crystal & space group & case & method & remark & result \\
\hline
O-vacancy defect with 2 added H near the interface of amorphous SiO2 on amorphous InGaZnO4, model 2 & - & z = 1.8 Å into amorphous SiO2, with z = 0 at interface 2 & hybrid DFT (HSE06) & one site in one model; one charge is only metastable; this method missed its lab check & trap energy ET − EV for the +2/+1 transition, with respect to the a-InGaZnO4 valence band 4.36 eV; trap energy ET − EV for the +2/0 transition, with respect to the a-InGaZnO4 valence band 2.96 eV \\
isolated Na⁰–Cd⁰ atom pair & - & b = 0 trajectory on the lowest electronic state found, as a function of relative translational energy & scalar-relativistic CCSD(T) & not checked against measurements & distance of closest approach at 1000 eV 0.506 angstrom; distance of closest approach at 3000 eV 0.3355 angstrom \\
Mo(321) with adsorbed BHOC(CH3)(CHC(CH3)(O)) & - & - & optB88-vdW//rev-vdW-DF2 & the same calculation in rev-vdW-DF2 missed its lab check & reaction energy of formation from gaseous BH3, H2O, CH4 and H2 0.26 eV \\
dissociation of adsorbed CCCC into 2 adsorbed C2 on the Al-terminated RuAl(100) surface & - & - & r2SCAN+rVV10//rev-vdW-DF2 & the same calculation in rev-vdW-DF2 missed its lab check & activation energy from the adsorbed reactant 0.36 eV \\
hydrogenated amorphous silicon carbon nitride (SiCN:H) with 39 at.% H (model composition Si36N22C28H54) & - & one N2 molecule, TS geometry at one supercell's bottleneck, centred 1.94 Å from the nearest atom of the empty host, with a closest N–H contact of 2.20 Å & r2SCAN+rVV10 & the glass is a bond-switching model; a lower path may be missing & Bader charge q_mol of the molecule -0.04 e; bond length of the molecule 1.112 angstrom; max. atomic displ. (host atoms) 0.81 angstrom; energy cost of deforming the glass 0.30 eV \\
amorphous InGaZnO4 of low density (5.24 g/cm³) & - & O atom (bonded to 2 Ga and 1 Zn; 2.74 Å from the defect) at interstitial H (charge -1; as H on metal; nearest metals In at 1.7 Å, Ga at 2.7 Å, Zn at 3.0 Å, Zn at 3.3 Å and Ga at 3.5 Å) & DFT (r2SCAN) & not checked against measurements; a learned potential made the glass; usually not the lowest form at this charge; without the cell's charged background, about 0.2 eV higher per unit of positive charge; with the core hole its sign may differ & O 1s BE shift (initial state only) vs. mean O BE of the defect-free film -0.31 eV; initial-state chemical shift of the O 1s XPS binding energy from the same atom's defect-free value -0.10 eV \\
initially bare Ru(0001), after adsorbing 1.3 N per nm² & - & 0.76 nm² cell & r2SCAN+rVV10 & from a provisional projection & mean N-Ru ICOHP (added N bonded to 3 Ru, in an hcp hollow) -5.20 eV; mean N-Ru bond order ICOBI (added N bonded to 3 Ru, in an hcp hollow) 0.77 \\
reaction Rh(acac)(CO)* → Rh(CO)* + acac* on Al/Rh-terminated RhAl(110) & - & acac: acetylacetonate & r2SCAN+rVV10//rev-vdW-DF2 & this method puts whole depositions too far uphill & reaction energy at infinite separation of the adsorbed species 0.38 eV \\
the transition state of the gas-phase ligand exchange Ru(C2H5)Cp(CO)2 + SiH2Cl2 → RuCpCl(CO)2 + SiH2ClCH2CH3 & - & singlet path & ωB97X-D3(BJ) & - & imag. freq. (abs. value) 111 cm-1; net charge of the first reactant fragment from Hirshfeld population analysis 0.50 e \\
4H-SiC & - & Cl–C defect pair (Cl_C–C_Si), 4H polytype, charge +1, on the C site with 4 Si at 1.88 to 1.90 Å and the Si site with 4 C at 1.88 to 1.89 Å, atom: Si with 3 C at 1.82 Å and 1 Cl at 2.24 Å, 2.2 Å from the defect & DFT (r2SCAN) & - & net Bader charge on Si in the ground state 2.71 e; shift in the QTAIM atomic charge of Si from its value in the defect-free crystal -0.02 e \\
reaction RhCl(CO)2* + Si* → Rh(CO)2* + SiCl* on the Rh(211) surface & - & - & harmonic transition-state theory on RPBE//rev-vdW-DF2 & the barrier may be too low, as DFT didn't follow the whole path; a much lower path may exist & log10 of the forward rate constant in s⁻¹ at 200 °C, per site at unit coverages -2.7; log10 of the forward rate constant in s⁻¹ at 300 °C, per site at unit coverages -0.1; log10 of the forward rate constant in s⁻¹ at 400 °C, per site at unit coverages 1.8; common logarithm of the rate constant of the back reaction in s⁻¹ per site, at 300 °C and unit coverages -3.6 \\
Zr & P63/mmc & slip by 1/3[-12-10] on (10-10), under 3% tensile strain along the plane's normal, counting the work against that constant stress & LDA on r2SCAN geometries & not checked against measurements & unstable stacking fault energy γ_usf with relaxation only normal to the slip plane 111 mJ/m² \\
vacancy-compensated Ga-doped Hf0.5Zr0.5O2 (monoclinic, P21/c) with 6.25% Ga on cation sites and 1.56% vacancies on O sites & - & film constrained in plane to the (111) net of the polar phase, biaxially strained by +3%, own lowest-energy orientation, alloy modeled by one Hf15Zr15Ga2O63 SQS & r2SCAN+rVV10 & not checked against measurements & calculated bandgap energy (counting any defect levels) 4.2 eV \\
AuCu3-type YTl3 & Pm-3m, #221 & r2SCAN-relaxed structure & DFT (r2SCAN) & - & ρ₀λ product (constant mean free path approximation) 11.7 ×10⁻¹⁶ Ω m² \\
monoclinic HfO2 & P2_1/c, #14 & Mo substitutional on Hf (Mo_Hf), total magnetic moment 0 μB for q = +2 and 1 μB for q = +1 & DD-r2SCAN & - & (+/2+) thermodynamic transition level above the valence band edge 2.23 eV; (+/2+) thermodynamic transition level below the conduction band edge 4.36 eV \\
in-plane Se divacancy in free-standing puckered monolayer SnSe & - & - & rev-vdW-DF2 & an unsure charge correction; such values missed their lab check & (+/2+) thermodynamic transition level above the valence band edge 0.06 eV; (+/2+) thermodynamic transition level below the conduction band edge 0.95 eV; ε(+2/+1) vs. vacuum -4.48 eV; (2-/0) thermodynamic transition level above the valence band edge 0.87 eV; (2-/0) thermodynamic transition level below the conduction band edge 0.15 eV; ε(0/-2) vs. vacuum -3.67 eV \\
TaNI2* + H* → TaNI* + HI* on the N-terminated ε-TaN(10-11) surface & - & - & harmonic transition-state theory on rev-vdW-DF2 & this method missed its lab check on barriers; only an estimate, as no saddle converged & log10 of the forward rate constant in s⁻¹ at 200 °C, per site at unit coverages -13.7; log10 of the forward rate constant in s⁻¹ at 300 °C, per site at unit coverages -9.1; log10 of the forward rate constant in s⁻¹ at 400 °C, per site at unit coverages -5.9; common logarithm of the rate constant of the back reaction in s⁻¹ per site, at 300 °C and unit coverages 11.0 \\
SiO2 & - & recoiling O atom, α-quartz structure, bonded to 2 Si, 180-atom cell at 0 K, kicked about 3° off [11-20], 22° from pointing at a bonded neighbour, on a line that passes 0.3 Å from the O atom 4.9 Å ahead, one trajectory after a recoil of 39.1 eV & HSE06 on r2SCAN geometries & not checked against measurements & E_stored (relaxed defect configuration) 6.30 eV \\
hydrogenated amorphous silicon carbon nitride (SiCN:H) with 21 at.% H (model composition Si46N32C26H28) & - & one H2 molecule, energetically preferred site in one glass model, centered 2.42 Å from the nearest atom of the unperturbed network, closest approach H–H at 2.38 Å & rev-vdW-DF2 on r2SCAN+rVV10 geometries & not checked against measurements; the glass is a bond-switching model; for the intact gas, which may also react with the glass & incorporation energy relative to the isolated gas species (negative if bound) -0.17 eV \\
gaseous AsH(vinyl) & - & name: hydrido(vinyl)arsenic & ωB97M-V//ωB97X-D3(BJ) & not checked against measurements & vertical ionisation energy (VIE) 8.13 eV; AIE 8.08 eV; electron affinity at the fixed neutral geometry 1.13 eV; adiabatic electron affinity (AEA) 1.22 eV; VDE (anion) 1.23 eV \\
gas-phase reaction Si(CH3)3(NHSi(CH3)3) + Si(O)(OSiH3)3 → Si(CH2)(CH3)2(NHSi(CH3)3) + Si(OH)(OSiH3)3 & - & second reactant: a molecular model of a non-bridging oxygen, which is an Si-O radical; surface modeled: silica & r2SCAN-D4//ωB97X-D3(BJ) & not checked against measurements & ΔH‡(298 K) relative to separated reactants on the doublet surface -44.8 kJ/mol \\
amorphous InGaZnO_x (In/Ga/Zn molar ratio 1/1/2) & - & O atom (bonded to 1 Ga and 2 Zn; 2.74 Å from the defect) at interstitial H (charge -1; as H on metal; nearest metals Zn at 1.7 Å, In at 2.0 Å, Zn at 2.5 Å, Ga at 3.1 Å and Zn at 3.1 Å) & DFT (r2SCAN) & such values missed their lab check; a learned potential made the glass; usually not the lowest form at this charge; the sign means little, as η is near 1 & ¹⁷O C_Q 4.57 MHz; EFG tensor asymmetry 0.91 \\
F⁻-induced Si–Ge bond scission in the SiGe model cluster SiH2F-GeH3 in water & - & explicit solvation by 3 further H2O, 1 mol dm⁻³ etchant, by an associative mechanism & LC-ωPBE-D3(BJ)/SMD//B3LYP-D4 & this method missed its lab check & ΔG of the product complex vs. separated reactants (25 °C) -79.5 kJ/mol \\
OH- and H-covered (10-10) face of GaN (one OH on each topmost gallium, one H on each topmost nitrogen) & - & etch step *NH + HCl(g) → Cl (on 1 Ga) + *NH-H (HCl splitting its H-Cl bond), 0.99 nm² supercell & rev-vdW-DF2//r2SCAN+rVV10 & not checked against measurements & reaction energy ΔEr (product relative to isolated reactants) 0.96 eV \\